crystal, space group, case, functional, "specific Sharvin conductance, (111) plane [×10¹⁵ S/m²]"
Lu3Cu4Si4, Immm, "r2SCAN structure, axes a < b < c", r2SCAN with spin–orbit coupling, 0.315